Computed values

According to DD-PBE0, an O vacancy in amorphous In-W-Zn oxide (In:W:Zn = 3:1:2) (mean over sites, Fermi level at the conduction band minimum, against ½O2) (remark: a learned potential made the glass; not checked against measurements; single trapped electrons weren't searched, and may be lower in hybrids) has an E_f (q = +2) of 4.48 eV.
At the LAK on r²SCAN geometries level, a Zn atom (bonded to 4 O and 1 H; to 4 O without the defect; 1.86 Å from the defect) at interstitial H (charge -1; as H on metal; nearest metals Zn at 1.7 Å, Zn at 1.8 Å, Zn at 1.9 Å, Ga at 3.5 Å and In at 3.5 Å) in amorphous In-Ga-Zn oxide (In:Ga:Zn = 2:1:3) (remark: such values missed their lab check; a learned potential made the glass; usually not the lowest form at this charge; includes a lasting rearrangement of the glass) shows a ⁶⁷Zn quadrupolar coupling constant C_Q of 23.1 MHz.
According to HSE06 on r²SCAN geometries, an O atom (bonded to 2 In, 1 Ga and 1 Zn at 1.98 to 2.25 Å) in non-crystalline In–Ga–Zn oxide with [In]:[Ga]:[Zn] = 4:1:1 (sample 5, generated by quenching, no defect introduced) (remark: such values missed their lab check; a learned potential made the glass; the sign means little, as η is near 1) has a C_Q (e²qQ/h) of ¹⁷O of -2.44 MHz.
According to r²SCAN molecular dynamics, one impact of a neutral 25 eV Xe atom on bare monoclinic HfO2(-111) (incident along the normal, aimed at a point 0.1 Å from the highest Hf atom, on a line that passes 1.69 Å from O at the top and 0.10 Å from Hf 0.9 Å below the top, slab at 0 K) (remark: not checked against measurements; one trajectory, not a mean) has an angle of emergence of the backscattered Xe from the normal of 17 degrees and a total scattering angle of reflected Xe with respect to the incident beam direction of 163 degrees.
At the r²SCAN on r²SCAN+rVV10 geometries level, one H2 molecule in GeSe2 with an amorphous structure (bottleneck of one cell, d(center–nearest atom) = 2.21 Å in the unperturbed host, guest–host d_min = 2.72 Å for H···Se) (remark: not checked against measurements; a learned potential made the glass) shows a percolation barrier for permeation through the glass, measured from the free gas of 0.42 eV and a diffusion barrier (highest point on the lowest-barrier path through the glass, relative to the lowest-energy site) of 0.44 eV.
At the TASK level, In vacancy with 2 added H atoms near the amorphous HfO2/amorphous In2O3 interface (3.0 Å into the a-In2O3 from interface 1) (remark: one site in one model; one charge is only metastable; the glass itself may hold the carrier; includes a wider rearrangement of the stack; a broken-symmetry spin state; the same calculation in HSE06 missed its lab check) shows an ε(+4/+3) − E_VBM, a-In2O3 of -0.21 eV.
According to r²SCAN+rVV10 on rescaled rev-vdW-DF2 geometries, substitutional Sn at the Si site 1.6 Å below the Ni/Si-terminated NiSi(010) surface (lattice parameters b < a < c) (remark: the same calculation in rev-vdW-DF2 missed its lab check on pure metals; metastable, as a structure with a displaced host atom lies lower) has an E_f(Sn_Si) with μ_Sn from solid α-Sn and μ_Si from solid Si of 1.42 eV and a seg. energy (ref. like site at depth 5.0 Å, negative favors this site) of 0.00 eV.
According to r²SCAN+rVV10, the reaction O-H* + Ta(NMe2)5 → O-Ta(NMe2)4* + HNMe2 (first ligand exchange) on hydroxylated anatase TiO2(001), with 4.7 terminal OH per nm² (1.28 nm² cell) has a ZPE contribution to the overall reaction energy, with reactants and products both at infinite separation of 0.01 eV.
At the HISS level, a near-interface V_O–S defect at Al2O3 on the cation-terminated In0.5Ga0.5As(001) surface (depth 0.1 Å in In0.5Ga0.5As from interface 1, upper cation-terminated In0.5Ga0.5As(001)/Al2O3 interface) (remark: one site in one model; includes a wider rearrangement of the stack; not checked against measurements) shows a passivation reaction energy (negative if exothermic) exchanging atoms with orthorhombic S8 (Fermi level at mid-gap of In0.5Ga0.5As) of -0.89 eV and a passivation reaction energy (negative if exothermic) from H2S, releasing H2 (Fermi level at mid-gap of In0.5Ga0.5As) of -0.39 eV.
At the r²SCAN+rVV10 level, a surface Ta atom (bonded to 10 Ta, and to 3 C and Ru of the adsorbate; 0.1 Å above the adsorbate-free surface's top heavy atom) beside reacted Ru(EtCp)2 (split into C14H17Ru (on Ta) and H (on Ta)) on bare Ta(110) surface (at a coverage of 0.81/nm²) (remark: other products may be lower) shows a shortest Ta–Ta bond of 2.80 Å, a longest Ta–Ta bond length of 3.41 Å, a shortest Ta(surface)–C(adsorbate) bond length of 2.29 Å, a maximum bond length r_max(Ta–C_ads) of 2.39 Å and a distance from surface Ta to the bonded Ru atom of the adsorbate of 2.99 Å.
At the DD-r²SCAN level, Sb on Ga's site in zinc-blende GaAs (F-43m) (net spin 1 μB at charge +1 and 0 μB at charge 0) (remark: such values missed their lab check) shows an emission bandwidth at 0 K for electron capture by a center of charge +1 of 0.09 eV and a free-to-bound emission linewidth at 0 K (hole capture in charge state 0) of 0.11 eV.
At the ωB97M-V/C-PCM//B3LYP-D4 level, the two-HF pathway for Si–N cleavage of the silicon nitride model cluster Si(NHSiH3)2(NH2)-NHSiH3 in water (with 3 extra water molecules treated explicitly, 1 mol L⁻¹ preassembled etchant, via an associative pathway) (remark: this method missed its lab check) shows a Gibbs free energy of association of the separated reactants into the reactant complex at 25 °C of -11.2 kJ/mol, a G_rel of the Si–F bond-forming, H-transfer transition state TS1 (25 °C, zero at separated reactants) of 23.7 kJ/mol, a Gibbs energy change from the separated reactants to the first intermediate (adduct) at 25 °C of -36.0 kJ/mol, a free energy at 25 °C of the second activated complex (2 hydrogen transfers) relative to the sum of the individual reactant free energies of -20.8 kJ/mol, a ΔG of the second intermediate vs. separated reactants (adduct, 25 °C) of -33.6 kJ/mol and a relative Gibbs energy of TS3 (Si-N scission, 25 °C, separated reactants = 0) of -2.2 kJ/mol.